Calculated properties

At the r2SCAN level, MnTiN2 (#62) shows a worst-axis ρ0λ of 459 ×10⁻¹⁶ Ω m².
At the r2SCAN level, Y2PtGe3 (Fmmm) shows a worst-axis ρ0λ of 25.5 ×10⁻¹⁶ Ω m².
At the r2SCAN level, HfRh8Sb2 (#71) shows a worst-axis ρ0λ of 26.2 ×10⁻¹⁶ Ω m².
At the r2SCAN level, AcCuGa6 (P4/mmm) shows a worst-axis ρ0λ of 30.7 ×10⁻¹⁶ Ω m².
At the r2SCAN level, Sc4Pt3Ga (R-3m) shows a worst-axis ρ0λ of 18.6 ×10⁻¹⁶ Ω m².
At the r2SCAN level, La3AgGa3 (#12) shows a worst-axis ρ0λ of 66.5 ×10⁻¹⁶ Ω m².
According to r2SCAN+rVV10, LaBi5 (Cmmm) has a worst-axis ρ0λ of 18.9 ×10⁻¹⁶ Ω m².
According to r2SCAN, Sc5HfN4 (C2/m) has a worst-axis ρ0λ of 49.8 ×10⁻¹⁶ Ω m².